We ran DFT-HSE06 on Ge$_{\mathrm{Si}}$-Al$_{\mathrm{Si}}$ in 4H-silicon carbide (both defect sites at hexagonal (h) Si positions, net magnetization 1 μB in charge state 0 and 0 μB in charge state -1) (remark: the pair isn't bound at some charges; from an extrapolated curve; such barriers missed their lab check, and real ones can be far lower) and found that its classical thermal barrier for hole capture from the 1D configuration-coordinate model, starting charge state -1 is 0.00 eV and its nonradiative hole capture barrier in the Marcus approximation, charge state -1 before capture is 0.00 eV.

When sodium-doped ZnSe (F-43m) with a dopant concentration of 6.9×10²⁰ atoms/cm³ (3.12% of the zinc replaced) (neutral dopants arranged periodically, fixed undoped r2SCAN cell, without spin-orbit interaction) is calculated with DFT-r2SCAN (remark: the same calculation in HSE06 missed its lab check), the doping-induced increase in optical bandgap is 0.283 eV, the optical m* for p-type carriers is 0.779 mₑ and the intraband plasma frequency is 1.10 eV.

When gaseous TeCl(OtBu) (name: (tert-butoxo)chlorotellurium) is calculated with binary-encounter-Bethe (BEB) theory on G0W0 levels//ωB97X-D3(BJ) (remark: not checked against measurements), the position of the maximum in the electron ionisation cross-section is 70 eV.

We ran PBE0-D3(BJ)/SMD//B3LYP-D4 on the F⁻-mediated aqueous cleavage, with NH$_{4}$⁺, of the Si-Si bond of SiHF-Si on a cage edge, in a ten-atom silicon cluster model capped with H mimicking a (100) face (with 3 extra water molecules treated explicitly, 1 mol L⁻¹ preassembled etchant, via an associative pathway) (remark: this method missed its lab check; B3LYP-D4 and ωB97M-V disagree, so the saddle may be misplaced) and found that its Gibbs energy of activation at 25 °C taken as the largest increase from the reactants or any preceding minimum is 65.3 kJ/mol and its log₁₀(k$_{TST}$/s⁻¹) per bond (25 °C, [preassociated etchant] = 1 M) is 1.3.

We ran r²SCAN molecular dynamics on one impact of a neutral 50 eV Ar atom on restructured a-Si$_{3}$N$_{4}$ with NH$_{2}$ and NH (incidence at 55° to the normal, projectile path 1.34 Å from H 2.4 Å under the surface top and 1.36 Å from N 3.0 Å under the surface top, 0 K slab, depths from the highest atom of the host, negative above it) (remark: one trajectory, not a mean; a learned potential made the glass) and found that its lattice kinetic energy of the slab at time 151 fs is 13.95 eV, its lattice kinetic energy of the slab at time 191.5 fs is 12.97 eV and its lattice kinetic energy of the slab at time 273.4 fs is 10.61 eV.

When InAs (space group F-43m) doped with Sn to 1.1×10²¹ cm⁻³ (6.25% substitution of As) (without spin-orbit coupling, r2SCAN+rVV10 cell size and shape kept as before doping, periodically spaced neutral dopants) is calculated with HSE06 on r²SCAN geometries (remark: this method missed its lab check), the doping-induced increase in optical bandgap is 0.411 eV.

When the reaction O-H* + WCl5 → O-WCl4* + HCl (first ligand exchange) on hydroxylated monoclinic HfO2(-111), with 2.3 terminal OH and 2.3 bridging OH per nm² (1.31 nm² cell) is calculated with r²SCAN+rVV10 (remark: not checked against measurements; other bonds change too), the E$_{ads}$ before reaction (negative = bound) is -3.36 eV.

When the surface reaction HCOOH* → CHOH* + O* over Ir(111) in the presence of 3.1 adsorbed acac groups per nm² (1.61 nm² cell, acac: acetylacetonate) is calculated with harmonic transition-state theory on rev-vdW-DF2 (remark: this method missed its lab check on clean surfaces' barriers; the layer rearranges into a lower form than its reference; the layer has a lower arrangement that the search missed; counts from the reactant's rearranged layer; the top may be too high, as its layer is in a higher form than the reactant's; the search may have missed a lower arrangement of the layer), the base-10 logarithm of the forward reaction rate constant in s⁻¹ at 200 °C is -7.8, the base-10 logarithm of the forward reaction rate constant in s⁻¹ at 300 °C is -4.6, the base-10 logarithm of the forward reaction rate constant in s⁻¹ at 400 °C is -2.4 and the log10(k$_{rev}$/s⁻¹) at 300 °C, per site at unit coverages is 7.7.

When the band of the O-H stretch of OH bonded to three La (the higher in wavenumber of 2 such; one mode per cell) at the reacting site before the step O-H* + O-HfCl3* → (O)2HfCl2* + HCl (earlier: HfCl4 binds at O-H and loses Cl as HCl) on hydroxyl-terminated hexagonal La$_{2}$O$_{3}$(0001) with a surface OH density of 10.0 nm⁻² (1.2 nm² supercell) is calculated with DFT-PBEsol (remark: one of several forms of this termination), the avg. bond length (stretching bonds) is 0.972 angstrom.

When the second transition state in the aqueous cleavage of the Hf-N bond of Hf(NH2)3-NHHf(NH2)3 (a cluster model of a nitrogen-rich nitride of Hf) by F⁻ (3 further explicit waters, etchant at 1 mol/L, a path on which the metal first binds the new group; at this point: H transfer) is calculated with B3LYP-D4/C-PCM, the internuclear distance of the scissile Hf–N bond to the leaving group is 2.369 angstrom and the absolute value of the imaginary frequency is 992 cm-1.

When a Ga atom (with a share of the trapped electrons; neighbours O at 1.91, 1.92 and 1.99 Å; nearest metal Zn at 2.53 Å; 1.58 Å from the defect) at an O vacancy with one H 2.5 Å away (charge -1; as H on metal; the missing O was bonded to 1 Ga and 2 Zn; the metals nearest to the vacant site are Ga at 1.6 Å, Zn at 1.7 Å, Zn at 2.2 Å, Ga at 2.9 Å and Ga at 3.3 Å) in amorphous Ga-Zn oxide (Ga:Zn = 1:1) is calculated with HSE06 on r²SCAN geometries (remark: such values missed their lab check; a learned potential made the glass; metals trap two of the electrons), the NQCC C_Q for Ga-71 is 39.8 MHz and the asymmetry η$_{Q}$ of the quadrupole coupling tensor is 0.49.

When a Ga atom (bonded to 4 O; 2.78 Å from the defect) at interstitial H (charge +1; as a hydroxyl; nearest metals Zn at 2.3 Å, In at 2.6 Å, Ga at 2.8 Å, Zn at 2.9 Å and Ga at 2.9 Å) in a-InGaZnO (In:Ga:Zn = 1:3:2) is calculated with HSE06 on r²SCAN geometries (remark: such values missed their lab check; a learned potential made the glass; includes a lasting rearrangement of the glass), the NQCC C_Q for Ga-71 is 13.4 MHz.